DFT results

Compound  Space group  System  Functional  Ionization energy [eV]
anatase-type zirconium(IV) oxide(101) slab  -  -  r2SCAN  7.45
orthorhombic indium orthovanadate(011) slab  -  -  r²SCAN+rVV10  7.94
KAlTe2(110) slab  I4/mcm  -  r2SCAN  3.44
LSO (lutetium monosilicate)  -  (10-1) face  r2SCAN  7.12
antiperovskite Mg3SbN(100) slab  -  -  r2SCAN  4.82
Li2CaSiO4  I-42m  (001) surface  r2SCAN  5.09
La4SnO8(110) slab  C2/m  -  r²SCAN+U+rVV10  4.19
SrCdSbH(11-20) slab  P3m1  -  r²SCAN+rVV10  4.67
MgZnSe2  Pmn21  (010) surface  r²SCAN+rVV10  6.44
LiNbO2  P63/mmc  (0001) surface  r2SCAN  1.30
Ag2HgSiSe4(001) slab  I-42m  -  r²SCAN+rVV10  5.13
CsAsTeO6(0001) slab  P312  -  r2SCAN  5.06
wolframite-type manganese(II) molybdate(010) slab  -  -  r²SCAN+U  6.06
Mn3WO6(11-20) slab  R-3  -  r²SCAN+U+rVV10  4.75
Ca3Ti2O7(100) slab  Cmc2_1  -  r²SCAN+rVV10  4.67
strontium magnesium tungstate(110) slab  Fm-3m  -  r2SCAN  5.90
CdZn2Se3(010) slab  Cc  -  r2SCAN  5.92
Pd2Se3(001) slab  Pmmn  -  r2SCAN  4.96
CdAlSbSe  R3m  (11-20) surface  r2SCAN  5.36
Li3Ni4SbO8(10-1) slab  C2/m  -  r²SCAN+U  5.14
KLaS4  P4/nbm  (001) surface  r²SCAN+rVV10  1.88
AZTS(010) slab  Pc  -  r2SCAN  6.04
ordered Sn0.9375Ge0.0625S2(02-21) slab  R-3m  -  r2SCAN  5.69
ZnAl2S4  I-4  (100) surface  r2SCAN  6.58